Calculated properties

| Compound | Symmetry | Case | Theory | Remark | Quadrupole coupling eQVzz/h of ²⁷Al [MHz] | Net spin on the atom (in its Voronoi cell) [electrons] |
|---|---|---|---|---|---|---|
| alpha-Al2O3 | R-3c | C on O's site next to Zn on Al's site, charge 0, spin 1/2, about C1 symmetry, nucleus: Al with 5 O at 1.87 to 1.98 Å and 1 C at 1.94 Å, 1.94 Å from the atom with the most spin | PBEsol on HSE06 geometries | this charge is never the stable one | -12.0 | 0.001 |